First-principles data

Compound	Space group	System	Method	Computed Eg (direct) [eV]
SiSn	P63mc	at 2 GPa	DFT-PBEsol	0.184
Cd3Hg2MgSe6	P3m1	-	DFT-r2SCAN	0.376
CaO2Sr	P4/mmm	at 6 GPa	DSH	6.428
Be2N3SbSi2	C2	-	RS-DDH	2.880
CClLaN2	P21/m	-	DFT-HSE06	5.075
As2Ga2InP	P3m1	-	HISS+SOC	1.056
AsAuCs2	Cmcm	at 2 GPa	PBEsol+D3+SOC	0.727
Al3AsGa2P4	Imm2	at 4 GPa	DFT-HSE06	2.188